Calculated properties

Calculations on the reaction O-H* + MoO2Cl2 → O-MoO2Cl* + HCl on a-MoO3 with 4.1 OH/nm² (Mo native oxide model) (slab cell with a surface area of 1.46 nm²) with optB88-vdW//r2SCAN+rVV10 (remark: not checked against measurements; one patch of a glass that a learned potential made) yield a reaction energy to the fully separated products, referenced to the separated reactants of -0.05 eV.
Calculations on the etch step *NiCl + *Cl → NiCl2(g) (the Ni is an adatom, and takes Cl from the terrace) on NiAl(110) with 1.1 Cl per nm² on its terrace (A = 0.92 nm² per surface cell) with r2SCAN+rVV10 (remark: not checked against measurements; a structure isn't fully relaxed; the open-shell product is less sure) yield a desorption energy of the volatile product of 2.57 eV.
Calculations on the reaction SiF2Cl(g) + e⁻ → SiF2⁻(g) + Cl(g) with CCSD(T)//ωB97X-D3(BJ) (remark: not checked against measurements) yield a thermochemical threshold E_th(0 K) of 2.33 eV.
With r2SCAN+rVV10, we obtain for InGaZnO4 (amorphous, initially bare) after HCl adsorption to a surface coverage of 0.9 per square nanometer (A = 1.16 nm² per surface cell) (remark: from a provisional projection; one patch of a glass that a learned potential made) a mean ICOHP of the intact back bonds to Ga, In before the modification (surface O bonded to 1 H of the added atoms) of -6.38 eV and a mean ICOHP of the intact back bonds to Ga, In after the modification (surface O bonded to 1 H of the added atoms) of -4.46 eV.
Calculations on a freestanding (001)-oriented tetragonal Hf0.5Zr0.5O2 (P42/nmc) thin film with a thickness of 8 cation layers (indexed with a = 3.6 Å, b = 3.6 Å, c = 5.2 Å, alternating Hf/Zr layers, no adsorbates) with HSE06 on r2SCAN+rVV10 geometries (remark: not checked against measurements; the k-mesh can miss a band edge) yield a mean IE of the two faces of 8.34 eV, an EA (average of both surfaces) of 3.16 eV and a computed bandgap (counting any surface states) of 5.19 eV.
With r2SCAN+rVV10, we obtain for polar orthorhombic (Pca21) HfO2 with Ca on 3.12% of the cation sites and compensating vacancies on 1.56% of the O sites ((111) film at +3% biaxial strain, one quasi-random Hf31CaO63 cell, uniform polarization reversal with the polar and spacer layers swapping roles) (remark: this method missed its lab check; another path to the same state is lower; real films switch at far lower fields) an intrinsic coercive field for forward switching, from the steepest slope of the energy path of 11.4 MV/cm and an intrinsic coercive field for backward switching, from the steepest slope of the energy path of 10.6 MV/cm.
Calculations on *NH3 → *NH2 + *H on (CH3)3CN*-precovered Mo(110), 2.9 (CH3)3CN* nm⁻² (lateral cell area: 1.75 nm²) with harmonic transition-state theory on r2SCAN+rVV10//rev-vdW-DF2 (remark: the same calculation in rev-vdW-DF2 missed its lab check on clean surfaces' barriers; any barrier to entering the layer is left out) yield a base-10 logarithm of the reaction probability per incident gas molecule at 300 °C, if not blocked by the layer of -0.9.
Calculations on an O atom (bonded to 2 Si at 1.58 to 1.60 Å with an angle of 149°; 4.6 Å into the amorphous Si2N2O from the interface) in a stack of Si2N2O on Si(001) with HSE06 ΔSCF (remark: atoms' shifts narrowly missed their lab check; one small model of the interface) yield a ΔE_B(O 1s) referenced to the average line position inside the a-Si2N2O layer of -0.09 eV.
Calculations on one Li atom on defect-free freestanding single-layer 1H-MoTe2 with r2SCAN+rVV10 (remark: this method missed its lab check) yield a binding energy at the most stable site, relative to the free atom (positive = bound) of 1.49 eV, a saddle-point energy for permeation relative to the free atom of 0.01 eV, an energy at the most stable site relative to bulk Li of 0.13 eV and an energy relative to bulk Li at the transition state for passing through of 1.63 eV.
Calculations on the gas-phase dissociation SnCl3I → SnCl2I + Cl with CCSD(T)//ωB97X-D3(BJ) (remark: not checked against measurements) yield a 0 K bond dissociation energy of 3.52 eV.
Calculations on a B–Cu defect pair (B_Si–Cu_i) in quartz (SiO2) [P3221, no. 154] (charge -1, spin 1/2, about C2 symmetry, nucleus: B with 4 O at 1.43 to 1.51 Å, part of the defect, 2.65 Å from the atom with the most spin) with r2SCAN on HSE06 geometries (remark: this charge is never the stable one) yield a boron-11 quadrupole coupling constant (QCC) of -0.91 MHz and an integrated spin magnetization in the atom's Voronoi volume of 0.000 electrons.
Calculations on the N-for-O substitution in amorphous In-Ga oxide with 3 In to every 1 Ga (charge +1, as N bonded to an O, with O bonded to Ga at 1.93 Å, In at 2.19 Å, and N bonded to Ga at 1.92 Å, In at 2.24 Å, In at 2.40 Å) with r²SCAN (remark: a learned potential made the glass) yield a length of the O–N bond of 1.516 Å, an ω_max of the defect (harmonic, host fixed) of 790 1/cm, a net charge on that O (Bader partitioning) of -0.91 e and a net charge on that N (Bader partitioning) of -0.89 e.
Calculations on SiH2OC(CH3)(CHC(CH3)(O)) adsorbed on Ni/Si-terminated NiSi(111) with rev-vdW-DF2 (remark: this method missed its lab check) yield an energy of formation from CH4(g), H2O(g), SiH4(g) and H2(g) of 2.43 eV.
Calculations on an O atom (bonded to 2 In and 1 Ga at 1.90 to 2.04 Å) in amorphous In-Ga-O with In:Ga = 2:1 (melt-quench model no. 1, without defects) with r2SCAN with semicore states (remark: such values missed their lab check; a learned potential made the glass) yield a ¹⁷O quadrupolar coupling constant C_Q of 5.12 MHz.
With ωB97X-D3(BJ), we obtain for gaseous HfCl4(CO)⁻ (doublet, anion of: carbonyltetrachlorohafnium) a shortest Hf–Cl bond length (central atom to ligand) of 2.401 Å, a longest Hf–Cl distance from the central atom to a ligand of 2.426 Å, a r(Hf-C) of 2.195 Å, a smallest C–Hf–Cl bond angle of 80 °, a θ_max(C–Hf–Cl) of 124 ° and a min ∠Cl-Hf-Cl of 95 °.
With r2SCAN+rVV10, we obtain for (Y, Ta) co-doped anatase TiO2 (1 Y_Ti + 1 Ta_Ti in 16 f.u.) (stress-free P1 structure, lowest-energy arrangement identified) (remark: not checked against measurements) a mean Ti–X distance (X = bonded atom) of 1.946 Å, an effective coordination number of Ti of 5.8, a mean Y–X distance (X = bonded atom) of 2.163 Å, an effective coordination number of Y of 5.8, a mean Ta–X distance (X = bonded atom) of 1.975 Å and an effective coordination number of Ta of 5.9.
Calculations on gaseous Re(OH)4⁺ (singlet, cation of: tetrahydroxorhenium) with B2GP-PLYP-D3(BJ)//ωB97X-D3(BJ) yield a triplet energy relative to the singlet (without ZPE) of 0.37 eV.
With PBEsol ΔSCF on r2SCAN geometries, we obtain for the Mg vacancy (V_Mg) in B1 MgO (charge -2, atom: Mg with 6 O at 1.98 to 2.12 Å, 4.2 Å from the defect) (remark: such values missed their lab check, which had only other elements; the frozen core may make Mg's shifts 10 to 20% too large) a Mg 2p core-level binding energy shift from the defect-free crystal of -0.93 eV.
Calculations on the reaction OH* + BuSH → SBu* + H2O (BuSH = butanethiol) on amorphous WO3 with 4.1 OH per nm² (a model of tungsten's native oxide) (1.46 nm² cell, gas at 10 Pa) with transition-state theory on HSE06-D3(BJ)//r2SCAN+rVV10 (remark: r2SCAN+rVV10 missed its lab check on sticking probabilities; an upper limit; from a constrained structure, not a true saddle; one patch of a glass that a learned potential made; with estimated vibrations) yield an Arrhenius E_a of the reaction from the adsorbed state at 250 °C of 1.57 eV, a log10 of the forward rate constant from the adsorbed state (s⁻¹) at 250 °C of -2.2 and a log10 of the probability of reaction per gas-surface collision at 250 °C of -10.8.
With rev-vdW-DF2//r2SCAN+rVV10, we obtain for the reaction OH(surface) + HCl(g) → Cl(surface) + H2O(g) on chlorine-modified amorphous HfO2 in which 1.7 out of 6.7 OH per nm² have been substituted by Cl (A = 1.20 nm² per surface cell) (remark: not checked against measurements; a rebuilt layer, which a real surface needn't reach; one patch of a glass that a learned potential made) a coverage-averaged reaction energy, 0 → this coverage of -0.49 eV and a mean reaction energy between 0.8 nm⁻² and this coverage of -0.34 eV.
Calculations on oxygen-deficient Ga-doped rutile TiO2 (2 Ti-site Ga and 1 O vacancy in 8 f.u.) (lowest in energy of the configurations sampled, zero-stress P1 structure, undistorted rutile axes a ≤ b, monodomain at 0 K with strain held fixed) with r2SCAN+rVV10 with PBEsol's Born charges and ε∞ (remark: this method missed its lab check; functionals disagree on whether it's polar; the cell is polar, so this may be a frozen ferroelectric's response; undoped rutile TiO2 comes out much too soft) yield an effective dielectric constant along the b axis over a ±1 MV/cm field range of 107, an induced polarization ΔP_b at 1 MV/cm (E ∥ b, polarity with the weaker response) of 8.52 μC/cm2, a stored energy density at 1 MV/cm along the b axis for the stiffer field polarity of 3.43 J/cm³, an induced polarization ΔP at E = 1 MV/cm in the more polarizable sense of b of 10.33 μC/cm2 and an energy storage density at 1 MV/cm along b, in the softer direction of 4.68 J/cm³.
Calculations on the cleavage of adsorbed SiClI2 into adsorbed SiI2 and one Cl adatom on the Si-terminated (021) face of TiSi2 in the C49 structure (lattice constants ordered a < c < b) with harmonic transition-state theory on r2SCAN+rVV10//rev-vdW-DF2 (remark: the same calculation in rev-vdW-DF2 missed its lab check on barriers; the surface itself rearranges; an adsorbate has partly split; the barrier may be far too high, as the path may not begin at the reactant's lowest pose) yield a log10 k_fwd (s⁻¹) at 200 °C of 5.2, a log10 k_fwd (s⁻¹) at 300 °C of 6.5 and a log10 k_fwd (s⁻¹) at 400 °C of 7.4.
Calculations on a Ga atom (bonded to 5 O; 2.41 Å from the defect) at interstitial H (charge +1; as a hydroxyl; nearest metals Zn at 2.3 Å, Ga at 2.4 Å, Zn at 2.7 Å, In at 2.8 Å and Ga at 2.9 Å) in amorphous In-Ga-Zn oxide (In:Ga:Zn = 3:1:2) with LAK on r2SCAN geometries (remark: such values missed their lab check; a learned potential made the glass) yield a ⁷¹Ga quadrupole coupling C_Q (eQV_zz/h) of -15.3 MHz.
With r2SCAN+rVV10, we obtain for the reaction Cr* + 3 Hhfac(g) → Cr vacancy holding 3 H + Cr(hfac)3(g) at a top Cr atom (originally bonded to 5 O) on (01-12)-oriented Cr2O3 with a clean surface (A = 1.32 nm² per surface cell) (remark: this method missed its lab check on which materials etch) an overall reaction energy, normalised to the number of atoms removed of -2.64 eV.